Simulation summary

## Pt2Si3 (space group P6_3/mmc), +1% biaxial strain in the (10-10) plane
HSE06 results
density of states within about 0.2 eV of the Fermi energy: 0.213 states/eV per atom

## BaBiSe2F (space group P4/nmm), +1% uniaxial strain along [110]
SevenNet-0 (machine-learned potential) results
strain energy per atom: 0.502 meV/atom
uniaxial stress (tension positive): 0.574 GPa

## ScBi (space group Pm-3m)
rSCAN results
mean atomic volume: 25.6 Å3/atom

## CrV3P4 (space group Pm), +2% biaxial strain in the (001) plane, other dimensions held
HSEsol results
density of states within about 0.2 eV of the Fermi energy: 0.389 states/eV per atom
strain energy per atom: 12.57 meV/atom
mean biaxial stress (tension positive): 7.775 GPa

## Pd4SnSb (space group P4mm), on the lattice of Ag4SnSb
PBEsol results
density of states within about 0.2 eV of the Fermi energy: 0.515 states/eV per atom
c11: 71.15 GPa
c12: 48.06 GPa
c13: 50.99 GPa
c33: 109.4 GPa
c44: -39.55 GPa

## Ti4InO3 (space group P6_3/mmc)
MACE-MPA-0 (machine-learned potential) results
remark: without LO-TO splitting
highest Γ-point phonon frequency: 413 cm-1

## YScGaN3 (space group Imm2), at 2.5 GPa
LAK results
conduction-band effective mass: 0.41 mₑ

## CsPbCoH6 (space group Cm)
PBEsol results
average distance from the Cs site to its 9 nearest neighbors: 2.938 Å

## Cd5OS4 (space group I-4m2)
r²SCAN results
Debye temperature Θ_D from the average sound velocity: 212.1 K

## Ga7P2As4Sb (space group R3m)
PET-OMAD-S (machine-learned potential) results
mean atomic volume: 22.7 Å3/atom

## MoMnFeZn (space group F-43m)
PBEsol results
density: 9.316 g/cm³
mean NN distance: 2.507 Å
lattice parameter a: 5.789 Å
average distance from the Zn site to its 8 nearest neighbors: 2.507 Å

## CaSnTeO6 (space group P312), +3% uniaxial strain along [1-100], other dimensions held
HSE06+BSE results
lowest direct exciton binding energy: 1.004 eV
refractive index at 589 nm including excitonic effects: 1.933